Simulation summary

| compound | space group | case | theory | average DOS within approximately ±0.4 eV of the Fermi level [states/eV per atom] |
|---|---|---|---|---|
| Sr3Ta4O12 | Im-3 | neutral O interstitial, 38-atom cell | r²SCAN | 0.122 |